First-principles data

We ran PBE0-D3(BJ)//ωB97X-D3(BJ) on the gas-phase dissociative ionization e⁻ + WCp(CO) → WCp⁺ + CO + 2 e⁻ (remark: not checked against measurements; a ground state's spin is unsure) and found that its thermochemical onset at 0 K is 8.79 eV.
We ran r²SCAN+rVV10//rev-vdW-DF2 on the reaction SiH2* → SiH* + H* on Si-terminated tetragonal MoSi2(112) (remark: not checked against measurements; the surface itself rearranges) and found that its reaction energy E_rxn, non-interacting separate adsorbates is -0.29 eV.
When the band of the bend of OH bonded to Si (mixed with the motion of the slab's own bonds; the lower in wavenumber of 2 such; one mode per cell) at the reacting site before the step O-SiH2I* + H2O → O-SiH2(OH)* + HI (earlier: SiH2I2 binds at O-H and loses I as HI) on (101)-oriented alpha-cristobalite SiO2 with 4.9 Q3 Si-OH surface sites per nm² (simulation cell of 1.6 nm²) is calculated with DFT (PBEsol) (remark: not checked against measurements; less sure, as it couples to atoms that were held), the infrared intensity per cell for polarization perpendicular to the surface is 3.4 km/mol.
When brittle cleavage on a (0001) plane containing an interstitial oxygen layer in Ru in P63/mmc, hexagonal (O areal density 3.95 nm⁻², i.e. 1 per 4 in-plane primitive cells, uncharged cell, interlayer spacing 2.13 Å at the cut) is calculated with DFT (r2SCAN), the normal traction T_n at rigid opening δ = 0.25 Å is 31.2 GPa, the normal traction T_n at rigid opening δ = 0.41 Å is 34.7 GPa, the normal traction T_n at rigid opening δ = 0.45 Å is 34.6 GPa, the normal traction T_n at rigid opening δ = 0.65 Å is 31.0 GPa, the normal traction T_n at rigid opening δ = 0.9 Å is 24.0 GPa and the normal traction T_n at rigid opening δ = 1.4 Å is 12.3 GPa.
When the reaction cyclo[C(CCH2)CCHCHCH]* → cyclo[CCCHCHCH]* + CH2C* on Ru/Si-terminated CsCl-type RuSi(110) is calculated with rev-vdW-DF2, the C···C distance in the TS, breaking bond is 2.15 angstrom, the rigid-slab imaginary frequency at the first-order saddle point, given as a positive number is 202 cm^-1, the Bader charge on the adsorbate in the transition state (net) is -2.02 e and the ZPVE correction to the forward barrier height is -0.07 eV.
We ran r²SCAN-D4//ωB97X-D3(BJ) on the gas-phase dissociative ionization e⁻ + EtPO3H2 → PO(OH)2⁺ + C2H5 + 2 e⁻ (parent molecule: ethylphosphonic acid) (remark: not checked against measurements) and found that its thermochemical onset at 0 K is 11.66 eV.
When the He_i defect in diamond cubic Si in Fd-3m, cubic (in the lowest-energy configuration along its migration path) is calculated with DFT (PBEsol) (remark: the same calculation in r2SCAN missed its lab check), the Ω_rel at q = 0 is 4.0 Å³.
We ran r²SCAN+rVV10 on a free-standing (100) film of 6 cation layers cut from polar orthorhombic (Pca21) ZrO2 (polar axis c, with 2 HF taken up on each face per 26 Å² cell) (remark: not checked against measurements) and found that its ratio of mid-film to bulk polar displacement along the bulk polar direction is 100 %, its magnitude of the in-plane relative cation–anion displacement in the middle of the slab is 0.289 angstrom and its magnitude of the relative cation–anion displacement along the surface normal in the middle of the slab is 0.000 angstrom.
We ran DFT (r2SCAN) on interstitial H next to interstitial O in zinc-blende SiGe in F-43m (an ordered alloy, charge -1, Cs symmetry, local vibrational mode: the 8th highest of 8, mostly of atoms other than the defect's H and O, in a phonon gap) (remark: its lab check passed, but had no case like this) and found that its harmonic vibrational wavenumber is 254 cm^-1 and its harmonic LVM frequency with the defect's ¹⁶O replaced by ¹⁸O is 253 cm^-1.
When SiHCl2 on the Si/Ti-terminated C54 TiSi2(131) surface (a < b < c setting) is calculated with r²SCAN+rVV10//rev-vdW-DF2 (remark: the same calculation in rev-vdW-DF2 missed its lab check; some starts fell apart, so it may be short-lived), the formation energy (gas-phase references: HCl, SiH4, H2) is -3.55 eV.
When a Zn atom (bonded to 5 O; 2.57 Å from the defect) at interstitial H (charge +1; as a hydroxyl; nearest metals In at 2.5 Å, In at 2.5 Å, Zn at 2.6 Å, In at 2.7 Å and In at 2.7 Å) in a-InGaZnO4 at a low density of 4.75 g/cm³ is calculated with DFT (r2SCAN) (remark: not checked against measurements; a learned potential made the glass; without the cell's charged background, about 0.2 eV higher per unit of positive charge; with the core hole its sign may differ), the Zn 1s XPS binding energy shift (initial-state approximation) referenced to the mean of all Zn sites in the defect-free film is 0.31 eV and the initial-state zinc 1s core-electron binding energy minus that of the same atom without the defect is 0.34 eV.
When the reaction CH3CH(CH3)CH3* → CH3CH(CH2)CH3* + H* on Al-terminated γ-TiAl(110) is calculated with r²SCAN+rVV10//rev-vdW-DF2 (remark: not checked against measurements; the slab's lower magnetic state isn't used), the reaction energy E_rxn, non-interacting separate adsorbates is 0.24 eV.